We ran r2SCAN+rVV10 on Sr(SeH)I [P6$_{3}$mc] and found that its conduction-band density-of-states effective mass is 1.4 m0, its 300 K effective density of conduction-band states N$_{C}$ is 4.1e+19 per cm³, its CB1–CB2 separation is 0.90 eV, its valence-band hole effective mass is 2.3 m0, its density-of-states mass m$_{d}$* for holes is 8.6 m0 and its 300 K effective density of valence-band states N$_{V}$ is 6.4e+20 per cm³. When MnTaV$_{2}$O$_{8}$ (manganese tantalum vanadium oxide) [Cmmm] is calculated with r2SCAN+U, the conduction-band density-of-states effective mass is 1.4 m0, the 300 K effective density of conduction-band states N$_{C}$ is 4.1e+19 per cm³, the CB1–CB2 separation within the CBM spin channel is 0.61 eV, the spin splitting between the conduction band edges is 1.03 eV, the valence-band hole effective mass is 1.8 m0 and the density-of-states mass m$_{d}$* for holes is 2.7 m0. We ran r2SCAN+rVV10 on Tl$_{3}$Nd$_{2}$TbTe$_{6}$ (thallium neodymium terbium telluride) [C2/m] and found that its conduction-band density-of-states effective mass is 2.2 m0, its 300 K effective density of conduction-band states N$_{C}$ is 8.4e+19 per cm³, its CB1–CB2 separation is 0.13 eV, its valence-band hole effective mass is 0.22 m0, its density-of-states mass m$_{d}$* for holes is 0.22 m0 and its 300 K effective density of valence-band states N$_{V}$ is 2.5e+18 per cm³. We ran r2SCAN on Ca2TiO4 [Pnma] and found that its conduction-band density-of-states effective mass is 1.1 m0, its 300 K effective density of conduction-band states N$_{C}$ is 3e+19 per cm³, its CB1–CB2 separation is 0.20 eV, its valence-band hole effective mass is 3.6 m0, its density-of-states mass m$_{d}$* for holes is 6.1 m0 and its 300 K effective density of valence-band states N$_{V}$ is 3.8e+20 per cm³. We ran r2SCAN+rVV10 on Ho$_{7}$PtI$_{12}$ (holmium platinum iodide) [R$\bar{3}$] and found that its conduction-band density-of-states effective mass is 0.89 m0, its 300 K effective density of conduction-band states N$_{C}$ is 2.1e+19 per cm³, its CB1–CB2 separation within the CBM spin channel is 0.10 eV, its valence-band hole effective mass is 5.7 m0, its density-of-states mass m$_{d}$* for holes is 5.9 m0 and its 300 K effective density of valence-band states N$_{V}$ is 3.6e+20 per cm³. When BaLaCuO$_{3}$ (barium lanthanum copper oxide) [Cmcm] is calculated with r2SCAN, the conduction-band density-of-states effective mass is 3.9 m0, the 300 K effective density of conduction-band states N$_{C}$ is 1.9e+20 per cm³, the CB1–CB2 separation is 0.44 eV, the valence-band hole effective mass is 3.9 m0, the density-of-states mass m$_{d}$* for holes is 11 m0 and the 300 K effective density of valence-band states N$_{V}$ is 9.1e+20 per cm³. We ran r2SCAN+rVV10 on C4H6AgN3O5 [Pnma] and found that its conduction-band density-of-states effective mass is 5.9 m0, its 300 K effective density of conduction-band states N$_{C}$ is 3.6e+20 per cm³, its CB1–CB2 separation is 0.00 eV, its valence-band hole effective mass is 8.9 m0, its density-of-states mass m$_{d}$* for holes is 15 m0 and its 300 K effective density of valence-band states N$_{V}$ is 1.5e+21 per cm³. When MoP$_{2}$O$_{7}$ [P2$_{1}$/c] is calculated with r2SCAN+U, the conduction-band density-of-states effective mass is 8.3 m0, the 300 K effective density of conduction-band states N$_{C}$ is 6e+20 per cm³, the CB1–CB2 separation within the CBM spin channel is 0.00 eV, the spin splitting between the conduction band edges is 1.16 eV, the valence-band hole effective mass is 10 m0 and the density-of-states mass m$_{d}$* for holes is 7.5 m0. When AgPbPuCl$_{6}$ (silver lead plutonium chloride) [P4$_{2}$nm] is calculated with r2SCAN+rVV10, the conduction-band density-of-states effective mass is 16 m0, the 300 K effective density of conduction-band states N$_{C}$ is 1.6e+21 per cm³, the CB1–CB2 separation within the CBM spin channel is 0.00 eV, the spin splitting between the conduction band edges is 1.60 eV, the density-of-states mass m$_{d}$* for holes is 26 m0 and the 300 K effective density of valence-band states N$_{V}$ is 3.4e+21 per cm³. We ran r2SCAN on Na$_{3}$LiBe$_{2}$F$_{8}$ (sodium lithium beryllium fluoride) [P2$_{1}$/c] and found that its conduction-band density-of-states effective mass is 0.63 m0, its 300 K effective density of conduction-band states N$_{C}$ is 1.3e+19 per cm³, its CB1–CB2 separation is 1.28 eV, its density-of-states mass m$_{d}$* for holes is 34 m0, its 300 K effective density of valence-band states N$_{V}$ is 4.9e+21 per cm³ and its splitting of the top two valence bands is 0.00 eV. When Sr3TaN3 [P63/m] is calculated with r2SCAN, the conduction-band density-of-states effective mass is 3.7 m0, the 300 K effective density of conduction-band states N$_{C}$ is 1.8e+20 per cm³, the CB1–CB2 separation is 0.00 eV, the valence-band hole effective mass is 1.3 m0, the density-of-states mass m$_{d}$* for holes is 9.3 m0 and the 300 K effective density of valence-band states N$_{V}$ is 7.1e+20 per cm³. When Ba3Y2F12 [P4/mbm] is calculated with r2SCAN, the conduction-band density-of-states effective mass is 1.1 m0, the 300 K effective density of conduction-band states N$_{C}$ is 2.8e+19 per cm³, the CB1–CB2 separation is 0.23 eV, the valence-band hole effective mass is 16 m0, the density-of-states mass m$_{d}$* for holes is 12 m0 and the 300 K effective density of valence-band states N$_{V}$ is 1.1e+21 per cm³.